Simulation summary

Formula & Space group & Theory & Result & experiment \\
\hline
CdHg$_4$Se$_5$ & I$\bar{4}$, tetragonal & N12 & single-crystal elastic constant C44 22.75 GPa; ν (Hill average) 0.352; longitudinal wave speed c$_L$ in a polycrystal 3.003 km s⁻¹; transverse wave speed c$_T$ in a polycrystalline solid 1.435 km s⁻¹; θ$_D$ from elastic constants 155.8 K & - \\
ZrTi$_2$Ru$_3$ & P4/mmm, tetragonal & PET-MAD-S 1.6 (machine-learned potential) & single-crystal elastic constant C44 54.64 GPa; ν (Hill average) 0.277; longitudinal wave speed c$_L$ in a polycrystal 5.316 km s⁻¹; transverse wave speed c$_T$ in a polycrystalline solid 2.950 km s⁻¹; θ$_D$ from elastic constants 391.9 K & - \\
stannite Ag$_2$ZnSnTe$_4$ & - & PET-OMat-S (machine-learned potential) & single-crystal elastic constant C44 19.67 GPa; ν (Hill average) 0.336; longitudinal wave speed c$_L$ in a polycrystal 3.133 km s⁻¹; transverse wave speed c$_T$ in a polycrystalline solid 1.556 km s⁻¹; θ$_D$ from elastic constants 161.9 K & - \\
K4OBrI & I4mm & MACE-MPA-0 (machine-learned potential) & single-crystal elastic constant C44 3.87 GPa; ν (Hill average) 0.298; longitudinal wave speed c$_L$ in a polycrystal 2.968 km s⁻¹; transverse wave speed c$_T$ in a polycrystalline solid 1.591 km s⁻¹; θ$_D$ from elastic constants 163.1 K & - \\
TiMoSi & P$\bar{6}$2m, hexagonal & PET-OMat-S (machine-learned potential) & single-crystal elastic constant C44 90.17 GPa; ν (Hill average) 0.304; longitudinal wave speed c$_L$ in a polycrystal 6.863 km s⁻¹; transverse wave speed c$_T$ in a polycrystalline solid 3.645 km s⁻¹; θ$_D$ from elastic constants 490.0 K & - \\
HfZrAu$_8$ & P4/m, tetragonal & PET-OMat-S (machine-learned potential) & single-crystal elastic constant C44 51.20 GPa; ν (Hill average) 0.386; longitudinal wave speed c$_L$ in a polycrystal 3.386 km s⁻¹; transverse wave speed c$_T$ in a polycrystalline solid 1.460 km s⁻¹; θ$_D$ from elastic constants 186.5 K & - \\
In$_4$NP$_2$As & P$\bar{4}$m2, tetragonal & PET-OMat-S (machine-learned potential) & single-crystal elastic constant C44 41.30 GPa; ν (Hill average) 0.286; Vickers hardness H$_V$ from an empirical formula 4.858 GPa; longitudinal wave speed c$_L$ in a polycrystal 4.519 km s⁻¹; transverse wave speed c$_T$ in a polycrystalline solid 2.475 km s⁻¹; θ$_D$ from elastic constants 284.4 K & - \\
MgLa2Zn & Fm-3m & HSE06 hybrid DFT & single-crystal elastic constant C44 35.04 GPa; ν (Hill average) 0.261; longitudinal wave speed c$_L$ in a polycrystal 3.632 km s⁻¹; transverse wave speed c$_T$ in a polycrystalline solid 2.066 km s⁻¹; θ$_D$ from elastic constants 222.5 K & - \\
Ta3Nb5 & P4/mmm & PET-MAD-S 1.6 (machine-learned potential) & single-crystal elastic constant C44 21.06 GPa; ν (Hill average) 0.413; longitudinal wave speed c$_L$ in a polycrystal 3.543 km s⁻¹; transverse wave speed c$_T$ in a polycrystalline solid 1.364 km s⁻¹; θ$_D$ from elastic constants 175.0 K & - \\
Y2AuCu & P4/mmm & PET-MAD-S 1.6 (machine-learned potential) & single-crystal elastic constant C44 33.66 GPa; ν (Hill average) 0.319; longitudinal wave speed c$_L$ in a polycrystal 3.834 km s⁻¹; transverse wave speed c$_T$ in a polycrystalline solid 1.977 km s⁻¹; θ$_D$ from elastic constants 234.8 K & - \\
KNaAu2Te2 & P-3m1 & MACE-MPA-0 (machine-learned potential) & single-crystal elastic constant C44 4.41 GPa; ν (Hill average) 0.340; longitudinal wave speed c$_L$ in a polycrystal 2.596 km s⁻¹; transverse wave speed c$_T$ in a polycrystalline solid 1.279 km s⁻¹; θ$_D$ from elastic constants 136.5 K & - \\
CaNb2Ir2 & I4/mmm & MACE-MPA-0 (machine-learned potential) & single-crystal elastic constant C44 42.33 GPa; ν (Hill average) 0.344; longitudinal wave speed c$_L$ in a polycrystal 4.403 km s⁻¹; transverse wave speed c$_T$ in a polycrystalline solid 2.148 km s⁻¹; θ$_D$ from elastic constants 261.4 K & - \\
Ta2Si3C4Ge & I-4m2 & MACE-MPA-0 (machine-learned potential) & single-crystal elastic constant C44 29.35 GPa; ν (Hill average) 0.371; longitudinal wave speed c$_L$ in a polycrystal 4.960 km s⁻¹; transverse wave speed c$_T$ in a polycrystalline solid 2.245 km s⁻¹; θ$_D$ from elastic constants 317.0 K & - \\
TaRu5Al4 & P4/mmm & PET-MAD-S 1.6 (machine-learned potential) & single-crystal elastic constant C44 107.7 GPa; ν (Hill average) 0.266; longitudinal wave speed c$_L$ in a polycrystal 6.112 km s⁻¹; transverse wave speed c$_T$ in a polycrystalline solid 3.453 km s⁻¹; θ$_D$ from elastic constants 476.1 K & - \\
Ti$_2$AlRh & P4/mmm, tetragonal & HSE06 hybrid DFT & single-crystal elastic constant C44 79.17 GPa & - \\
Ta2Ti2GeSi & P4mm & PET-OMat-S (machine-learned potential) & single-crystal elastic constant C44 85.36 GPa; ν (Hill average) 0.291; longitudinal wave speed c$_L$ in a polycrystal 5.294 km s⁻¹; transverse wave speed c$_T$ in a polycrystalline solid 2.876 km s⁻¹; θ$_D$ from elastic constants 378.9 K & - \\
In$_4$PAs$_3$ & P3m1, trigonal & PET-OMat-S (machine-learned potential) & single-crystal elastic constant C44 22.58 GPa; ν (Hill average) 0.276; Vickers hardness H$_V$ from an empirical formula 3.948 GPa; longitudinal wave speed c$_L$ in a polycrystal 4.051 km s⁻¹; transverse wave speed c$_T$ in a polycrystalline solid 2.255 km s⁻¹; θ$_D$ from elastic constants 243.7 K & - \\
PdBaAs & P$\bar{6}$m2, hexagonal & PET-OMAD-S (machine-learned potential) & single-crystal elastic constant C44 21.97 GPa; ν (Hill average) 0.359; longitudinal wave speed c$_L$ in a polycrystal 3.518 km s⁻¹; transverse wave speed c$_T$ in a polycrystalline solid 1.648 km s⁻¹; θ$_D$ from elastic constants 187.8 K & - \\
Al$_2$NP & R3m, rhombohedral & SevenNet-l3i5 (machine-learned potential) & single-crystal elastic constant C44 28.07 GPa; ν (Hill average) 0.338; Vickers hardness H$_V$ from an empirical formula 5.433 GPa; longitudinal wave speed c$_L$ in a polycrystal 7.274 km s⁻¹; transverse wave speed c$_T$ in a polycrystalline solid 3.597 km s⁻¹; θ$_D$ from elastic constants 490.0 K & - \\
Cd$_5$SSe$_3$Te & R3m, rhombohedral & Stillinger-Weber (force field) & single-crystal elastic constant C44 27.41 GPa; ν (Hill average) 0.263; longitudinal wave speed c$_L$ in a polycrystal 3.995 km s⁻¹; transverse wave speed c$_T$ in a polycrystalline solid 2.265 km s⁻¹; θ$_D$ from elastic constants 246.2 K & - \\
Hg$_5$S$_2$SeTe$_2$ & R3m, rhombohedral & GGA-PBEsol & single-crystal elastic constant C44 11.95 GPa; ν (Hill average) 0.368; longitudinal wave speed c$_L$ in a polycrystal 2.917 km s⁻¹; transverse wave speed c$_T$ in a polycrystalline solid 1.332 km s⁻¹; θ$_D$ from elastic constants 144.5 K & - \\
LiSnAs & R-3m & GGA-PBEsol & single-crystal elastic constant C44 36.43 GPa; ν (Hill average) 0.232; longitudinal wave speed c$_L$ in a polycrystal 3.993 km s⁻¹; transverse wave speed c$_T$ in a polycrystalline solid 2.358 km s⁻¹; θ$_D$ from elastic constants 278.7 K & - \\
In$_2$GaAl$_2$Sb$_5$ & I$\bar{4}$m2, tetragonal & SevenNet-l3i5 (machine-learned potential) & single-crystal elastic constant C44 17.90 GPa; ν (Hill average) 0.323; Vickers hardness H$_V$ from an empirical formula 2.277 GPa; longitudinal wave speed c$_L$ in a polycrystal 3.427 km s⁻¹; transverse wave speed c$_T$ in a polycrystalline solid 1.754 km s⁻¹; θ$_D$ from elastic constants 183.1 K & - \\
La$_2$AsTe & P4/mmm, tetragonal & PET-OMat-S (machine-learned potential) & single-crystal elastic constant C44 17.14 GPa; ν (Hill average) 0.285; longitudinal wave speed c$_L$ in a polycrystal 4.025 km s⁻¹; transverse wave speed c$_T$ in a polycrystalline solid 2.208 km s⁻¹; θ$_D$ from elastic constants 231.3 K & - \\
Cd4ZnTe5 & R3m & MACE-MPA-0+D3(BJ) (machine-learned potential) & single-crystal elastic constant C44 9.59 GPa; ν (Hill average) 0.371; longitudinal wave speed c$_L$ in a polycrystal 3.159 km s⁻¹; transverse wave speed c$_T$ in a polycrystalline solid 1.432 km s⁻¹; θ$_D$ from elastic constants 148.8 K & - \\
Mg$_2$AsPS$_6$ & R3, rhombohedral & MACE-MPA-0+D3(BJ) (machine-learned potential) & single-crystal elastic constant C44 6.98 GPa; ν (Hill average) 0.256 & - \\
MgAg$_2$SbS$_4$ & I$\bar{4}$2m, tetragonal & PET-OMat-S (machine-learned potential) & single-crystal elastic constant C44 11.77 GPa; ν (Hill average) 0.410; longitudinal wave speed c$_L$ in a polycrystal 3.906 km s⁻¹; transverse wave speed c$_T$ in a polycrystalline solid 1.524 km s⁻¹; θ$_D$ from elastic constants 175.8 K & - \\
CGSe & P$\bar{4}$m2, tetragonal & GGA-PBEsol & single-crystal elastic constant C44 41.40 GPa; ν (Hill average) 0.316; longitudinal wave speed c$_L$ in a polycrystal 4.415 km s⁻¹; transverse wave speed c$_T$ in a polycrystalline solid 2.288 km s⁻¹; θ$_D$ from elastic constants 274.1 K & CuGaSe2 (chalcopyrite, I-42d): Debye temperature = 275 K \\
SnCSi$_6$ & P$\bar{4}$2m, tetragonal & GGA-PBEsol & single-crystal elastic constant C44 49.33 GPa; ν (Hill average) 0.297; Vickers hardness H$_V$ from an empirical formula 6.812 GPa; longitudinal wave speed c$_L$ in a polycrystal 6.831 km s⁻¹; transverse wave speed c$_T$ in a polycrystalline solid 3.670 km s⁻¹; θ$_D$ from elastic constants 460.9 K & - \\
MgCd3SSe3 & R3m & PET-OMat-S (machine-learned potential) & single-crystal elastic constant C44 13.65 GPa; ν (Hill average) 0.348; longitudinal wave speed c$_L$ in a polycrystal 3.811 km s⁻¹; transverse wave speed c$_T$ in a polycrystalline solid 1.841 km s⁻¹; θ$_D$ from elastic constants 202.4 K & - \\
Hg$_4$Se$_3$Te & P3m1, trigonal & GGA-PBEsol & single-crystal elastic constant C44 11.42 GPa; ν (Hill average) 0.373; longitudinal wave speed c$_L$ in a polycrystal 2.866 km s⁻¹; transverse wave speed c$_T$ in a polycrystalline solid 1.291 km s⁻¹; θ$_D$ from elastic constants 139.1 K & - \\
Sc$_4$ZrRh & P4/mmm, tetragonal & PET-OMat-S (machine-learned potential) & single-crystal elastic constant C44 40.12 GPa; ν (Hill average) 0.322; longitudinal wave speed c$_L$ in a polycrystal 4.804 km s⁻¹; transverse wave speed c$_T$ in a polycrystalline solid 2.462 km s⁻¹; θ$_D$ from elastic constants 293.1 K & - \\